DFT results

Within r2SCAN meta-GGA, F$_6$PRb in Pa$\bar{3}$, No. 205 is found to have a net magnetic moment μ of 0.00 μB/atom. CsKCa2F6 in P4/mmm was studied in r2SCAN0, where its net magnetic moment μ equals 0.00 μB/atom. Within r2SCAN meta-GGA, Ge$_2$LaMnRh in I$\bar{4}$m2, No. 119 is found to have a net magnetic moment μ of 0.00 μB/atom. Within rev-vdW-DF2, ordered NaSn$_{0.5}$Ge$_{0.5}$F$_3$ in Pm, No. 6 is found to have a net magnetic moment μ of 0.00 μB/atom. Cd$_3$Se$_4$Tl$_2$ in C222, No. 21 was studied in HSEsol, where its net magnetic moment μ equals 0.00 μB/atom. Within r2SCAN+rVV10, Ag$_2$O$_{10}$S$_3$ in C2, No. 5 is found to have a net magnetic moment μ of 0.00 μB/atom. Within r2SCAN+rVV10, ordered Sn$_{1.8}$Si$_{3.2}$O$_6$S$_4$ in P$\bar{1}$, No. 2 is found to have a net magnetic moment μ of 0.00 μB/atom. Within r2SCAN+rVV10, Rh4Pd2Hg7Pb5 in Cm is found to have a net magnetic moment μ of 0.00 μB/atom. Within r2SCAN+U, CsCrSnCl6 in F-43m is found to have a net magnetic moment μ of 0.00 μB/atom. Within r2SCAN+U, F$_3$O$_3$V$_2$ in P1, No. 1 (remark: the magnetic order is undecided) is found to have a net magnetic moment μ of 0.12 μB/atom. Ge$_2$Mn$_2$Zr in I4/mmm, No. 139 was studied in r2SCAN meta-GGA, where its net magnetic moment μ equals 0.99 μB/atom. I$_7$Nb$_3$ in P$\bar{1}$, No. 2 was studied in r2SCAN+D4, where its net magnetic moment μ equals 0.00 μB/atom. Li$_2$PbPt in Fm$\bar{3}$m, No. 225 was studied in r2SCAN meta-GGA, where its net magnetic moment μ equals 0.00 μB/atom. Within r2SCAN meta-GGA, AgCrS$_4$Ti in P2/m, No. 10 is found to have a net magnetic moment μ of 0.00 μB/atom. Rb2ReF6 in P-3m1 was studied in r2SCAN meta-GGA, where its net magnetic moment μ equals 0.00 μB/atom. Cl$_6$CuFeRb$_2$ in Fm$\bar{3}$m, No. 225 was studied in r2SCAN+rVV10, where its net magnetic moment μ equals 0.00 μB/atom. Cr$_3$Na$_3$O$_8$Pb in R$\bar{3}$m, No. 166 was studied in r2SCAN+U (remark: the magnetic order is undecided), where its net magnetic moment μ equals 0.60 μB/atom. PSn in P6$_3$/mmc, No. 194 was studied in optB86b-vdW, where its net magnetic moment μ equals 0.00 μB/atom. Within r2SCAN meta-GGA, MoO$_6$Rh$_2$ in P2, No. 3 is found to have a net magnetic moment μ of 0.00 μB/atom. BiCs$_2$PPd in Ama2, No. 40 was studied in r2SCAN meta-GGA, where its net magnetic moment μ equals 0.00 μB/atom. MnO$_6$P$_2$ in C2/c, No. 15 was studied in r2SCAN+U, where its net magnetic moment μ equals 0.00 μB/atom. PaPt$_3$ in P6$_3$/mmc, No. 194 was studied in r2SCAN meta-GGA, where its net magnetic moment μ equals 0.00 μB/atom. CuLaO$_4$Ti in Cmme, No. 67 was studied in r2SCAN meta-GGA, where its net magnetic moment μ equals 0.00 μB/atom. Within r2SCAN meta-GGA, FeSiTa in P$\bar{6}$2m, No. 189 is found to have a net magnetic moment μ of 0.00 μB/atom.